Within GFN1-xTB (tight binding), GeN<sub>8</sub>Si<sub>4</sub>Sn [No. 6] is found to have a hole eff. mass (directional harmonic avg.) of 2.432 mₑ.
MgO<sub>6</sub>Sn<sub>2</sub>Zn [No. 146] (under biaxial strain of +3% in the (11-20) plane) was studied in PBE, where its lattice constant c equals 14.74 Å, its theoretical density equals 5.727 g/cm³, its mean NN distance equals 2.061 Å, its shortest Zn nearest-neighbour distance equals 2.037 Å, its longest Zn–neighbour distance in the first coordination sphere equals 2.101 Å and its (11-20) out-of-plane strain equals -2.172 %.
Within revPBE, Zn6S5Se [P-4m2] (+4.5% uniaxial strain along [110]) (remark: doubtful: it includes the strain energy of another functional's geometry) is found to have an E<sub>strain</sub> of -0.416 meV per atom.
GaN<sub>6</sub>Y<sub>5</sub> [No. 187] was studied in PBEsol (remark: without LO-TO splitting), where its ω<sub>max</sub>(Γ) equals 724 cm-1.
F<sub>6</sub>PdRb<sub>2</sub> [No. 225] was studied in PBEsol, where its low-frequency dielectric constant equals 6.
MgS<sub>4</sub>SeZn<sub>4</sub> [No. 160] (under biaxial strain of +0.75% in the (10-10) plane) was studied in MACE-MPA-0 (machine-learned potential), where its atomic volume equals 22 Å³/atom.
F<sub>10</sub>MgV<sub>2</sub>Zn [No. 5] was studied in r²SCAN, where its net magnetic moment μ equals 0.3 μB per atom.
Within PW91, BN<sub>3</sub>Sc<sub>2</sub> [No. 164] (remark: doubtful: the gap is so narrow that the bands may be crossed or inverted) is found to have a theoretical band gap of 0.1 eV.
Within SevenNet-l3i5 (machine-learned potential), As<sub>2</sub>O<sub>5</sub>Si [No. 36] is found to have a heat of formation of -1.7 eV/atom.
Within PET-OMat-S (machine-learned potential), Ba<sub>2</sub>CuHgO<sub>4</sub> [No. 123] is found to have an atomic volume of 19 Å³/atom.
C<sub>2</sub>SiTi [No. 46] was studied in PBE (remark: doubtful: it includes the strain energy of another functional's geometry), where its ΔE relative to the R3m configuration equals 27.98 meV per atom.
Within r²SCAN, AsO<sub>8</sub>SbTa<sub>2</sub> [No. 1] is found to have a longest O–neighbour distance in the first coordination sphere of 2.117 Å.